We ran r2SCAN on interstitial H in amorphous Al-Sn-Zn-O with an Al:Sn:Zn atomic ratio of 1:2:4 (electron chemical potential at the CBM, ½H2 as the reservoir) (remark: a learned potential made the glass; not checked against measurements; some of its traps are shallow in r2SCAN, and may ionise in a larger cell) and found that its standard deviation over sites of the formation energy (charge -1) is 0.36 eV.